compound & case & functional & remark & quadrupole coupling C_Q of ¹⁷O [MHz] & field-gradient asymmetry η \\
\hline
amorphous indium gallium zinc oxide with an atomic ratio of In:Ga:Zn = 1:4:1 & O atom (bonded to 2 In, 1 Ga and 1 Zn; 3.46 Å from the defect) at an O vacancy holding one H (charge +1; as H on metal; the missing O was bonded to 2 Ga and 1 Zn; nearest metals Ga at 1.9 Å, Ga at 1.9 Å, Zn at 2.3 Å, Zn at 3.6 Å and Zn at 3.7 Å) & DFT-r2SCAN & such values missed their lab check; a learned potential made the glass & 3.08 & 0.71 \\